Computed values

DFT-HSE06 run on α-Al2O3 (R-3c), La on Al's site next to interstitial O, charge +1, spin 1/2, about C1 symmetry, nucleus: Al with 6 O at 1.77 to 1.96 Å, 1.78 Å from the atom with the most spin (remark: the isotropic part lacks core polarization) finished: principal ²⁷Al hyperfine value (smallest in size) = -12.6 MHz, principal ²⁷Al hyperfine value (middle in size) = -16.9 MHz, principal ²⁷Al hyperfine value (largest in size) = -17.7 MHz